Simulation summary

r2SCAN gives MnP4 in Cc a K/G of 1.13, a longitudinal sound velocity of 8.74 km s⁻¹, a shear wave velocity of 5.56 km s⁻¹, a Debye-averaged speed of sound of 6.12 km s⁻¹, a Debye temperature of 747 K and a minimal lattice thermal conductivity (k<sub>min</sub>) of 1.9 W/(m K). r2SCAN gives Cr<sub>2</sub>Ag<sub>2</sub>SiS<sub>6</sub> in C2/m a K/G of 2.47, a longitudinal sound velocity of 4.18 km s⁻¹, a shear wave velocity of 2.14 km s⁻¹, a Debye-averaged speed of sound of 2.40 km s⁻¹, a Debye temperature of 263 K and a minimal lattice thermal conductivity (k<sub>min</sub>) of 0.64 W/(m K). r2SCAN gives Li<sub>2</sub>KBO<sub>3</sub> in Pnma a K/G of 2.30, a longitudinal sound velocity of 6.01 km s⁻¹, a shear wave velocity of 3.15 km s⁻¹, a Debye-averaged speed of sound of 3.52 km s⁻¹, a Debye temperature of 463 K and a minimal lattice thermal conductivity (k<sub>min</sub>) of 1.3 W/(m K). r2SCAN+U predicts that NbNi<sub>2</sub>BO<sub>6</sub> in Pnma has a K/G of 2.13, a longitudinal sound velocity of 7.65 km s⁻¹, a shear wave velocity of 4.11 km s⁻¹, a Debye-averaged speed of sound of 4.59 km s⁻¹, a Debye temperature of 638 K and a minimal lattice thermal conductivity (k<sub>min</sub>) of 1.9 W/(m K). r2SCAN predicts that CaSc2MgAu4 in R-3m (remark: metallic, and in good metals electrons carry most of the heat) has a K/G of 2.37, a longitudinal sound velocity of 3.41 km s⁻¹, a shear wave velocity of 1.77 km s⁻¹, a Debye-averaged speed of sound of 1.99 km s⁻¹, a Debye temperature of 218 K and a minimal lattice thermal conductivity (k<sub>min</sub>) of 0.53 W/(m K). r2SCAN predicts that ScCoAl3 in Pnma (remark: metallic, and in good metals electrons carry most of the heat) has a K/G of 1.85, a longitudinal sound velocity of 6.94 km s⁻¹, a shear wave velocity of 3.89 km s⁻¹, a Debye-averaged speed of sound of 4.33 km s⁻¹, a Debye temperature of 510 K and a minimal lattice thermal conductivity (k<sub>min</sub>) of 1.3 W/(m K). r2SCAN gives LaMgB5O10 in P21/c a K/G of 1.94, a longitudinal sound velocity of 8.13 km s⁻¹, a shear wave velocity of 4.49 km s⁻¹, a Debye-averaged speed of sound of 5.01 km s⁻¹, a Debye temperature of 708 K and a minimal lattice thermal conductivity (k<sub>min</sub>) of 2.1 W/(m K). r2SCAN predicts that Sr2Ag4Ga3Al in P-4m2 (remark: metallic, and in good metals electrons carry most of the heat) has a K/G of 2.56, a longitudinal sound velocity of 3.84 km s⁻¹, a shear wave velocity of 1.94 km s⁻¹, a Debye-averaged speed of sound of 2.18 km s⁻¹, a Debye temperature of 232 K and a minimal lattice thermal conductivity (k<sub>min</sub>) of 0.55 W/(m K).